compound & space group & system & functional & remark & Δρ$_⊥$/ρ$_0$ (orbital, averaged over three axes, Bλ = 100 T·nm) [%] & Δρ$_⊥$/ρ$_0$ (orbital, averaged over three axes, Bλ = 1000 T·nm) [%] & orbital magnetoresistance with field parallel to current (average of three axes, B times mean free path = 100 T nm) [%] & orbital magnetoresistance with field parallel to current (average of three axes, B times mean free path = 1000 T nm) [%] \\
\hline
LaNiP & #194 & relaxed using the r2SCAN functional & LAK + Boltzmann transport with a constant mean free path & not checked against measurements & 1.3 & 43 & 0.16 & 2.4 \\